Crystal; Symmetry; System; Method; Remark; Result
monoclinic HfO₂; P2₁/c, No. 14; (Si_Hf–V_O) defect complex, 3-fold Hf-coordinated O site, mean distance 2.08 Å, total magnetic moment 0 μB for q = +2 and 1 μB for q = +1; HISS; "one charge is never the lowest (negative U); this method missed its lab check"; "E(+/2+) - E_VBM 4.91 eV; E_CBM - E(+/2+) 1.66 eV"
reaction Rh(CH2CHCHCH2)(Cp)* → Rh(CH2CHCCH2)(Cp)* + H* on Rh(111); -; -; harmonic transition-state theory on optB88-vdW//rev-vdW-DF2; "the same calculation in rev-vdW-DF2 missed its lab check on barriers; an adsorbate's ring lies on the surface, and has nearly left its metal"; "log₁₀ of the forward rate constant kf (s⁻¹) at 200 °C 5.8; log₁₀ of the forward rate constant kf (s⁻¹) at 300 °C 6.9; log₁₀ of the forward rate constant kf (s⁻¹) at 400 °C 7.8"
rutile TiO₂; P4₂/mnm, No. 136; Ir_Ti, charge +2, spin 3/2, about D2h symmetry, nucleus: O with 3 Ti at 1.93 to 2.00 Å, 3.5 Å from the atom with the most spin, mean of 4 alike; PBEsol on HSE06 geometries; the sign means little, as η is near 1; ¹⁷O nuclear quadrupole coupling e²Qq/h 0.81 MHz
shorted capacitor of tetragonal (P42/nmc) Hf0.5Zr0.5O2 (100) between O-ended RuO2(100) electrodes; -; 8 cation planes thick, ordered alloy, clamped to the polar phase's lattice, pseudocubic indices, fourfold axis in the plane along the polar phase's long axis, rutile RuO2 strained to fit the film, abrupt single-domain model, at the narrower of its two interfaces; r²SCAN+rVV10; "not checked against measurements; an electrode reconstructed; the film reconstructed here"; "area-normalised count of contacts from film hafnium to electrode ruthenium 7.6 per nm²; closest Hf(film)···Ru(electrode) contact 2.94 angstrom; interatomic distance averaged over Hf(film)···Ru(electrode) contacts 3.34 angstrom"
[Cr(C₃H₄N₂)(H₂O)₅]^3+ + C₃H₄N₂ <=> [Cr(C₃H₄N₂)₂(H₂O)₄]^3+ + H₂O (aqueous); -; ligand, in any protonation state: imidazole; r²SCAN-D4/SMD//B3LYP-D4 with no outer waters; "the same calculation in ωB97M-V/SMD missed its lab check; the method's mean absolute error on like measurements is 10.1 log units"; common logarithm of the equilibrium binding constant at 25 °C 7.0
periodic bulk crystal of HfF₄; C2/c; etch reaction HfF4(s) + 4 CF3COOH(g) → Hf(CF3COO)4(g) + 4 HF(g); RPBE//r²SCAN+rVV10; only r2SCAN+rVV10 has a lab check's verdict; overall reaction energy, normalised to the number of atoms removed 2.22 eV
Ru(PF₃)₄ + CH₄ → RuH(CH₃)(PF₃)₄ (gas phase, oxidative addition); -; -; PW6B95-D3(BJ)//ωB97X-D3(BJ); the same calculation in ωB97M-V missed its lab check on transition metals' reaction enthalpies; ΔH of reaction at 298 K -53.6 kJ/mol
Mn on W's site beside O on Se's site in free-standing monolayer 2H-WSe2; -; -; HSE06 hybrid DFT; such values missed their lab check; "E(0/+) - E_VBM 0.00 eV; E_CBM - E(0/+) 2.08 eV; CTL (+1/0) w.r.t. vacuum -5.47 eV; E(−/0) - E_VBM 1.23 eV; E_CBM - E(−/0) 0.85 eV; CTL (0/-1) w.r.t. vacuum -4.24 eV"